Crystal, System, Theory, Remark, "Et − Ev (+2/+1), a-Al2O3 [eV]"
an O vacancy with added 2 H near the interface of amorphous Al2O3 on amorphous SiO2, 2.6 Å into the amorphous Al2O3 from interface 1, r2SCAN, one site in one model; a metastable level in HSE06; the passivant doesn't stay bonded at the defect; includes a wider rearrangement of the stack; the same calculation in HSE06 missed its lab check, 3.71